First-principles data

* SnCd4Te5 (I4/mmm): GGA-PBEsol volume 27.7 Å³/atom
* SrPtSb2 (Cmmm): GGA-PBEsol volume 26.6 Å³/atom
* Ga3AgSc2 (P3m1): r²SCAN+SOC volume 18.4 Å³/atom
* Sr2SeTe (R-3m): r²SCAN volume 34.2 Å³/atom